Computed values

formula, symmetry, case, theory, remark, result
Ir19Mg10B16, I-43m, "(100)-oriented surface, 2 B termination above 2 B and 2 Ir and, on the other side, Mg termination above Mg2B4", r2SCAN, -, mean E_surf 1.87 J/m^2; isotropic part of the mean tensile surface stress 1.5 N/m
RuNbSb half-Heusler, -, vacancy on the Nb sublattice (V_Nb), r²SCAN with HSE06 band edges, -, (1+/2-) CTL above the VBM 0.71 eV; (1+/2-) CTL below the CBM 0.31 eV; (2-/3-) CTL above the VBM 0.80 eV; (2-/3-) CTL below the CBM 0.22 eV
Al2Sr3Ge4, C2/m, "(20-1)-oriented surface, Sr termination above Ge", r2SCAN, -, change in distance of the outermost Sr atoms from the slab midplane on relaxation -0.22 Å
RuB2, Pmmn, "(010) surface, ending in half a plane of Ru over B", r2SCAN, -, direction-averaged surface stress (tensile positive) 1.3 N/m
bixbyite Y2O3, -, "La–vacancy pair moving on the Y sublattice, q=-3", HSE06, -, 3D migration energy barrier E_m 2.79 eV; maximum saddle-point energy of jumps in which the solute moves 2.44 eV
2H-MoS2, P63/mmc, Fe interstitial (Fe_i), r²SCAN+rVV10 with HSE06 band edges, -, luminescence band width at 300 K for capture of a hole by the defect with charge 0 0.24 eV
InScY2S6, R3, Sn substitutional on In (Sn_In), r²SCAN with HSE06 band edges, -, (1+/0) CTL above the VBM 1.72 eV; donor ionization energy (1+/0) 0.93 eV; acceptor ionization energy (0/1-) 1.75 eV; (0/1-) CTL below the CBM 0.90 eV
TaZnO3F, P-1, Ta antisite on the Zn site (Ta_Zn), HSE06, -, acceptor ionization energy (0/1-) 5.02 eV; (0/1-) CTL below the CBM 0.96 eV
Si0.891Ge0.109, Fd-3m, random solid solution, r2SCAN, -, cell volume per atom 20 Å³ per atom
TiS, P63/mmc, "(10-10) surface, ending in S over 2 Ti", r2SCAN, -, direction-averaged surface stress (tensile positive) 0.2 N/m
GaInZn3O6, R3m, Sn substitutional on In (Sn_In), HSE06, -, (1+/0) CTL above the VBM 2.77 eV; donor ionization energy (1+/0) 0.03 eV
chalcopyrite BeSiAs2, I-42d, "Li substitutional on Be (Li_Be), Δμ at the growth limit of lowest defect ΔH_f", r²SCAN with HSE06 band edges, -, defect formation energy with E_F halfway between the VBM and CBM 0.62 eV
CaZr(AsO4)2, I-4m2, "(112) surface, ending in 2 O over O", r2SCAN, -, energy of filled surface states above the top of the valence band 0.90 eV; bulk CBM minus lowest unoccupied surface-state energy 0.32 eV; direction-averaged surface stress (tensile positive) -0.8 N/m
β-Sr2SiO4, P21/c, "C on O's site, site 4e at 0.35 0.23 0.82", HSE06, further charges may be stable, (4+/2+) CTL above the VBM 2.22 eV; (4+/2+) CTL below the CBM 4.12 eV; (2+/0) CTL above the VBM 2.55 eV; (2+/0) CTL below the CBM 3.79 eV; acceptor ionization energy (0/1-) 3.54 eV; (0/1-) CTL below the CBM 2.80 eV
TaCrGaO6, P42nm, "(101)-oriented surface, O termination above Cr, O, O and Ta and, on the other side, O termination above Ga", r2SCAN, -, mean E_surf 1.08 J/m^2; isotropic part of the mean tensile surface stress -1.4 N/m
Au2Se3O10, Cmc21, Li interstitial (Li_i), DD-RSH-CAM, further charges may be stable, (1+/0) CTL above the VBM 3.01 eV; donor ionization energy (1+/0) 0.97 eV
cubic perovskite TiSrO3, -, "neutral vacancy on the Ti sublattice (V_Ti), Ti-rich", r2SCAN, -, defect formation enthalpy ΔH_f 14.4 eV
defect chalcopyrite Ga2ZnTe4, -, "Zn antisite on the Ga site (Zn_Ga), Wyckoff position 2c at (0, 0.5, 0.25), growth conditions giving the defect its lowest formation energy", r²SCAN+rVV10 with HSE06 band edges, -, "E_f(q = 0, E_F = E_VBM) 0.88 eV; E_f(q = -1, E_F = E_VBM) 0.92 eV"
CaInF5, C2/c, Li on Ca's site, r²SCAN with HSE06 band edges, further charges may be stable, no-phonon line energy for electron trapping by the defect in charge state 0 4.38 eV; Franck–Condon relaxation energy on electron trapping by the 0 charge state 2.22 eV; avg. phonon energy (e⁻ capture at q = 0) 34 meV; lower-bound Huang-Rhys factor for capture of an electron by the defect with charge 0 66.1; classical energy barrier to non-radiative electron capture by the defect in charge state 0 0.52 eV; emission maximum assuming radiative electron capture by a center of charge 0 2.16 eV
La4SiO8, Pnma, "N substitutional on O (N_O), crystallographic site 4c, frac. coords. [0.34, 0.25, 0.76]", r²SCAN with HSE06 band edges, -, unpaired electron number in the q = +1 state 2; unpaired electron number in the q = 0 state 1; unpaired electron number in the q = -1 state 0.00
Cu2HgIn2S5, Cm, In on Hg's site, HSE06, -, (1+/0) CTL above the VBM 0.74 eV; donor ionization energy (1+/0) 0.00 eV
CuYOSe, P4/nmm, "(102)-oriented surface, CuO termination above Se", r2SCAN, -, change in distance of the outermost Cu atoms from the slab midplane on relaxation -0.62 Å; change in distance of the outermost O atoms from the slab midplane on relaxation -0.01 Å
CuZrSc2, P4/mmm, "(001)-oriented surface, Sc termination above Cu", r2SCAN, -, WF 3.7 eV
Sr6CaZr(BO3)6, R-3, La on Ca's site, r²SCAN with HSE06 band edges, further charges may be stable, (1+/0) CTL above the VBM 4.48 eV; donor ionization energy (1+/0) 1.60 eV
Ca2ZnSi2O7, P-421m, "(101) surface, ending in O (out of 3 O) over Ca, 2 O (out of 3 O) and Si", r2SCAN, -, γ_surf 0.9 J/m^2
CrHo3B7, Cmcm, "(100)-oriented surface, CrHo3B7 termination above CrHo3B7", r2SCAN, -, γ_surf 2.6 J/m^2
Cu2BeSiS4, I-42m, "Cu vacancy, in the growth that favours it most", r²SCAN with HSE06 band edges, -, defect formation energy with E_F halfway between the VBM and CBM -0.14 eV
InAlP2, I-42d, In vacancy, r²SCAN with HSE06 band edges, further charges may be stable, (2-/3-) CTL above the VBM 1.57 eV; (2-/3-) CTL below the CBM 0.78 eV
Cr2GeS4, Fd-3m, "(110)-oriented surface, half a plane of Cr termination above S", r2SCAN, -, WF 5.0 eV
3R graphite (C), -, "(0001)-oriented surface, C termination above C", r²SCAN+rVV10, -, energy per unit area to cleave the crystal 26.0 meV/Å²; direction-averaged surface stress (tensile positive) 0.0 N/m
Ba0.1Sr0.9MoO4, I41/a, random solid solution, r2SCAN, -, cell volume per atom 15 Å³ per atom
Zn2SiO4, R-3, "(10-11) surface, ending in O (out of 3 O) over Zn, Si, O, Zn (out of ZnO) and 2 O, from the bulk band edges", r2SCAN, -, VBM depth below vacuum 7.9 eV